First-principles data

Calculations on a surface Ir atom (bonded to 9 Ir, and to P of the adsorbate; 1.1 Å below the adsorbate-free surface's top heavy atom) beside intact adsorbed PH3 on (2×2)-O_fcc/Ir(111) at θ_O = 0.25 (coverage = 0.98/nm2) with RPBE ΔSCF on r2SCAN+rVV10 geometries (remark: its lab check passed, but had no case like this; at best metastable, as a reacted form is lower) yield a core-level Ir 4f7/2 binding energy (from the Fermi level, calibrated to one measured line) of 60.57 eV and a core-level Ir 4f7/2 binding-energy shift (relative to the substrate's own line) of -0.24 eV.